- Co3NiCu [#44], (010) facet, thickness t = 7.1 Å: PET-OMat-S (machine-learned potential) surface energy 2.32 J/m2
- InAlPSb [#160], (11-20) facet, thickness t = 6.4 Å: revTPSS (remark: doubtful: it includes the strain energy of another functional's geometry) surface energy 0.59 J/m2
- Ba4HgCdSn2 [#166], (10-10) facet, thickness t = 8.7 Å: PBE surface energy 0.51 J/m2
- MgCdSe2 [#122], (110) facet, thickness t = 10.6 Å: MACE-MPA-0 (machine-learned potential) surface energy 0.36 J/m2